TASK on r²SCAN geometries gives Si-doped AlAs (F-43m, 6.8×10²⁰ cm⁻³, 3.12% of As sites substituted) (periodic neutral impurities, r2SCAN lattice of the undoped host, spin-orbit coupling neglected) (remark: the same calculation in HSE06 missed its lab check) a calculated band gap change of the undoped host at the same hole concentration in a jellium background of 0.028 eV, a conductivity effective mass of the undoped host with an equal hole concentration in jellium of 0.557 m_0 and an unscreened plasma energy Ep of the host crystal with the same hole density compensated by jellium instead of dopant ions of 1.30 eV.

LAK on r²SCAN geometries gives an O atom (bonded to 1 In and 3 Zn; 3.37 Å from the defect) at an O vacancy (charge +2; the missing O was bonded to 4 Zn; nearest metals Zn at 1.9 Å, Zn at 2.1 Å, Zn at 2.4 Å, Zn at 2.9 Å and Zn at 2.9 Å) in In-Zn-O in the amorphous phase (In:Zn at. ratio 1:3) (remark: such values missed their lab check; a learned potential made the glass) a ¹⁷O quadrupole coupling constant (C_Q) of -2.80 MHz.